{"compound": "(1 1 1) wolframite-type gallium tantalate surface", "system": "outermost layer O, subsurface O and O, from the bulk band edges", "method": "r2SCAN", "electron affinity [eV]": 3.85}
{"compound": "Cs3NaPb4", "space_group": "Cmcm", "system": "(110) surface, ending in 2 Cs over Pb, from the bulk band edges", "method": "HSE06", "electron affinity [eV]": 1.44}
{"compound": "Rb2SiF6", "space_group": "Fm-3m", "system": "(110) surface, ending in 2 F over Rb2SiF2, from the bulk band edges", "method": "r2SCAN", "electron affinity [eV]": 0.63}
{"compound": "Cu2BeSiSe4", "space_group": "I-42m", "system": "(101) surface, ending in half a plane of Be over Se, from the bulk band edges", "method": "r2SCAN", "electron affinity [eV]": 4.25}